rev-vdW-DF2 gives BN (P-6m2, No. 187) a lattice constant a of 2.513 Å, a lattice constant c of 6.497 Å, a density of 2.319 g/cm³ and a mean distance to the nearest neighbour of 1.451 Å. As measured, BN (P-6m2) has a = 2.504, c = 6.661 Å (α, hexagonal). As measured, BN (zincblende, F-43m) has a density of 3.45 g/cm³ (298 K). PBE gives A-type Pr2O3 (P-3m1, No. 164) a lattice constant a of 3.834 Å, a lattice constant c of 6.008 Å, a density of 7.161 g/cm³, a mean distance to the nearest neighbour of 2.377 Å, a shortest distance from Pr to its first shell of neighbours of 2.307 Å and a longest distance from Pr to its first shell of neighbours of 2.655 Å. When it is measured, a = 3.859, c = 6.008 Å (trigonal) and the density is 6.88 g/cm³ (trigonal). PBEsol predicts that HfWCN (P3m1, No. 156) has a lattice constant a of 2.972 Å, a lattice constant c of 5.771 Å, a density of 14.61 g/cm³, a mean distance to the nearest neighbour of 2.203 Å, a shortest distance from W to its first shell of neighbours of 2.158 Å and a longest distance from W to its first shell of neighbours of 2.185 Å. PBEsol predicts that YSc2GaN4 (I4/mmm, No. 139) has a lattice constant a of 4.600 Å, a lattice constant c of 8.827 Å, a density of 5.416 g/cm³, a mean distance to the nearest neighbour of 2.174 Å, a shortest distance from Sc to its first shell of neighbours of 2.207 Å and a longest distance from Sc to its first shell of neighbours of 2.303 Å. PBEsol predicts that B4N3P (Pmm2, No. 25) has a lattice constant a of 2.714 Å, a lattice constant b of 5.508 Å, a lattice constant c of 3.846 Å, a density of 3.357 g/cm³, a mean distance to the nearest neighbour of 1.628 Å and a shortest distance from N to its first shell of neighbours of 1.567 Å. PBEsol predicts that ordered In0.25Sc0.5Al0.25N (P-4m2, No. 115) (biaxially strained by +0.75% in the (001) plane) has a lattice constant a of 3.421 Å, a lattice constant c of 9.261 Å, a density of 4.408 g/cm³, a mean distance to the nearest neighbour of 2.041 Å, a shortest distance from In to its first shell of neighbours of 2.155 Å and a longest distance from In to its first shell of neighbours of 2.155 Å. PBEsol predicts that Cr2FeCoO6 (R3, No. 146) has a lattice constant a of 4.898 Å, a lattice constant c of 13.46 Å, a density of 5.607 g/cm³, a mean distance to the nearest neighbour of 1.917 Å, a shortest distance from Co to its first shell of neighbours of 1.945 Å and a longest distance from Co to its first shell of neighbours of 1.991 Å. PBEsol predicts that Li2CuCl3 (P-3m1) has a lattice constant a of 3.602 Å, a lattice constant c of 8.665 Å, a density of 3.134 g/cm³ and a mean distance to the nearest neighbour of 2.523 Å.